First-principles data

| compound | symmetry | case | theory | formation energy [eV] |
|---|---|---|---|---|
| ordered Cd₀.₅Zn₀.₅Se₀.₂₅Te₀.₇₅ | Pmm2 | neutral Te(Se), 32-atom cell, from the pure elements | GGA-PBE | 0.38 |